LAK on r²SCAN geometries predicts that an O atom (bonded to 1 In and 3 Zn; 3.30 Å from the defect) at interstitial H (charge -1; as a hydroxyl; nearest metals Zn at 2.4 Å, Zn at 2.6 Å, In at 2.8 Å, In at 2.8 Å and In at 2.9 Å) in amorphous InGaZnO4 (remark: such values missed their lab check; a learned potential made the glass; it may ionize in a larger cell; metals trap two of the electrons, and in HSE06 such forms are almost never as stable as charge +1) has an oxygen-17 quadrupolar coupling C_Q of -1.47 MHz.